Task: estimate the PBE+D3(BJ) result for a freestanding sheet of berndtite (tin disulfide) (P-3m1) (1L).
Answer: formation energy -0.46 eV per atom

Task: estimate the PW91 result for a freestanding sheet of HfSSe (P21/m) (1L).
Answer: ionization potential 6.02 eV

Task: estimate the GGA-PBE result for N substituting for O (site 5 of 6) in La3YO6 (Cm) (8.33% N).
Answer: net spin moment of the cell 1 μB and largest spin moment on one atom 0.238 μB

Q: What does PET-OMat-S (machine-learned potential) give for a (11-20)-oriented Sn2SeTe surface (R-3m) (4.3 Å thick)?
A: The surface energy is 0.14 J/m².

Q: What does DFT-LDA give for a vanadium substitutional in ruthenium (Fm-3m) (1 in every 27 substituted)?
A: The density of states within about 0.4 eV of the Fermi level is 1.082 states/eV per atom.

Task: estimate the GGA-PBEsol result for In2Ga3AlAsP5 (Cm).
Answer: mean distance from P to its 4 nearest neighbours 2.424 Å and mean distance from As to its 4 nearest neighbours 2.500 Å

Q: What does GGA-PBE give for Nb2TiC3 (C2/m)?
A: The density of states within about 0.4 eV of the Fermi level is 0.333 states/eV per atom.

Q: What does HSE03 give for the (11-20) surface of BaCeO2F2 (R3m) (4.1 Å film)?
A: The ionization potential is 5.92 eV.

Task: estimate the r²SCAN+D3(BJ) result for a sulfur-for-chlorine substitution in zirconium trichloride (P63/mcm) (1 in every 18 substituted).
Answer: lattice constant a 6.332 Å, lattice constant c 6.052 Å, mean distance from the doped site to its 2 nearest neighbours 2.428 Å and change in volume per atom 0.413 %

Q: What does GGA-PBE give for a (100)-oriented TaWMo surface (Fmm2) (6.4 Å thick)?
A: The work function is 4.00 eV.

Task: estimate the DFT-LDA result for Zn substituting for Re in hcp Re (P63/mmc) (1 in 36).
Answer: density of states within about 0.4 eV of the Fermi level 0.844 states/eV per atom

Task: estimate the PBE+D3(BJ) result for a freestanding sheet of 3R-tungsten disulfide (thickness of 4 layers).
Answer: cleavage energy 0.59 J/m²

Q: What does GGA-PBE give for In3AlP4 (Pmm2)?
A: The volume is 24.9 Å³ per atom.

Task: estimate the PBE+D3(BJ) result for a freestanding sheet of 4H-tin diselenide (thickness of 2 layers).
Answer: electron affinity 5.26 eV
In the lab, SnSe2 (P-3m1) shows an electron affinity of 5.18 eV (n-type).

Q: What does GGA-PBEsol give for LaSi2NbO8 (I-4m2)?
A: The volume is 11.8 Å³ per atom.

Q: What does PBE+D3 give for a carbon-for-nitrogen substitution (site 1 of 2) in phenacite-type germanium nitride (1 in every 16 substituted) (remark: doubtful)?
A: The calculated widest gap near the Fermi level is 0.518 eV.

Q: What does HSE06@PBE give for the (11-20) surface of ZnSiN2 (R-3m) (8.5 Å film)?
A: The ionization potential is 6.18 eV.

Task: estimate the GGA-PBE result for a (010)-oriented Sn2SiGe3 surface (Cm) (6.3 Å film with H-terminated surfaces) (remark: doubtful: it includes the strain energy of another functional's geometry).
Answer: surface energy relative to the bulk and H2 molecules 0.343 J/m²

Q: What does GGA-PBEsol give for a (11-20)-oriented BaSrGa3Al surface (P3m1) (6.6 Å thick)?
A: The surface energy is 0.92 J/m².

Q: What does DFT-LDA give for Te substituting for I in K3ClI2 (P-3m1) (1 in 8)?
A: The calculated widest gap near the Fermi level is 2.593 eV and the calculated gap between filled and empty levels is 0.000 eV.

Q: What does GGA-PBE give for an indium-for-silicon substitution in SiGe11 (P3m1) (1 in every 4 substituted)?
A: The lattice constant a is 4.061 Å, the lattice constant c is 20.11 Å, the mean distance from the doped site to its 4 nearest neighbours is 2.598 Å and the change in volume per atom is 1.088 %.

Task: estimate the r2SCAN meta-GGA result for α-tin monosulfide (Pnma) (remark: doubtful: it includes the strain energy of another functional's geometry).
Answer: formation energy -0.48 eV per atom
As measured, SnS (Pnma) has a formation enthalpy of -100 kJ/mol (298 K).

Task: estimate the optB86b-vdW result for Sc4AlN5 (C2/m).
Answer: calculated band gap 0.19 eV

Q: What does DFT-LDA give for TiW2SnS8 (C2/m)?
A: The calculated band gap is 0.00 eV.

Q: What does GGA-PBEsol give for a selenium-for-arsenic substitution (next to 3 Al and 1 Ga) in Ga2AlAs3 (P3m1) (1 in every 12 substituted) (remark: doubtful)?
A: The substitution energy is 0.19 eV.

Task: estimate the HSEsol result for a (010)-oriented BaSrZn2O2S2 surface (Amm2) (7.7 Å thick).
Answer: calculated smallest direct gap 3.183 eV

Q: What does PW91 give for a (001)-oriented pyrite-type osmium diselenide surface (5.9 Å thick) (remark: doubtful: it includes the strain energy of another functional's geometry)?
A: The surface energy is 1.10 J/m².

Task: estimate the PBEsol+D3(BJ) result for a germanium-for-antimony substitution in indium antimonide-I (1 in every 16 substituted) (remark: doubtful).
Answer: net spin moment of the cell 0.005 μB and largest spin moment on one atom 0.001 μB

Task: estimate the GGA-PBE result for Al3Co (Pm-3m).
Answer: longitudinal speed of sound in a polycrystal 7.002 km/s, transverse speed of sound in a polycrystal 3.787 km/s and elastic Debye temperature 525.9 K

Q: What does HSE06@PBE give for a (110)-oriented rubidium bromide surface (Pm-3m) (5.6 Å thick)?
A: The calculated smallest direct gap is 4.872 eV.
Experimentally, bulk RbBr (rocksalt, Fm-3m) has a band gap of 7.4 eV.

Q: What does GGA-PBEsol give for a (001)-oriented FeSi-type cobalt monosilicide surface (8.8 Å thick)?
A: The work function is 4.60 eV.
Measurements on CoSi (P213) find a work function of 4.87 eV (polycrystal).

Task: estimate the MACE-MPA-0 (machine-learned potential) result for NbWC (P3m1).
Answer: bulk modulus 244 GPa